Simulation summary

At the DFT (r2SCAN) level, tetragonal CaPtSi (I4₁md, no. 109) shows a density of 7.03 g cm⁻³, a decomposition energy (negative if stable) of 20 meV per atom, an atomisation energy per atom of 5.19 eV per atom and a N(EF) of 0.41 per eV per atom.
At the r2SCAN+rVV10 level, cubic InPb₃ (Pm-3m, no. 221) shows a density of 10.41 g cm⁻³, a decomposition energy (negative if stable) of 8 meV per atom, an atomisation energy per atom of 2.98 eV per atom and a N(EF) of 0.49 per eV per atom.
According to DFT (PBE), antiperovskite Co₃ZnC has a density of 8.12 g cm⁻³, a decomposition energy (negative if stable) of 4 meV per atom, an atomisation energy per atom of 4.82 eV per atom and a N(EF) of 0.61 per eV per atom.
According to DFT (r2SCAN), orthorhombic Rb₂ZrO₃ (Cmcm, no. 63) has a density of 4.06 g cm⁻³, a decomposition energy (negative if stable) of 113 meV per atom and an atomisation energy per atom of 5.17 eV per atom.
According to r2SCAN+rVV10, orthorhombic NaTh₄Ni₄ (Pmmn, no. 59) has a cell volume per atom of 22.9 Å³/atom.
At the DFT (r2SCAN) level, HfSn2O4 (P42/mbc) shows an E_form of -2.35 eV per atom.
At the DFT (r2SCAN) level, the CdGeO₃ ilmenite (0001) surface (R-3, no. 148) shows an ionization energy calculated with the slab's functional of 5.79 eV and an E_vac − E_CBM with the slab's XC functional of 3.46 eV.
At the DFT (r2SCAN) level, orthorhombic DyNiGe₂ (Immm, no. 71) shows a density of 8.74 g cm⁻³, a decomposition energy (negative if stable) of 9 meV per atom and a N(EF) of 0.37 per eV per atom.
According to DFT (r2SCAN), cubic NdNiBi (F-43m, no. 216) has a cell volume per atom of 23.9 Å³/atom.
At the DFT (r2SCAN) level, DyFeSi (P4/nmm) (remark: 4f moments left out) shows a magnetic moment per atom of 0.00 Bohr magnetons per atom. In the lab, it shows a saturation moment per atom of 1.73 μB (PbFCl type).
According to DFT (r2SCAN), orthorhombic Rh₂Si (Pnma, no. 62) has a magnetic moment per atom of 0.00 Bohr magnetons per atom.
According to r2SCAN+rVV10, PbZr3Si4O16 (I-42d) has a cell volume per atom of 11.0 Å³/atom.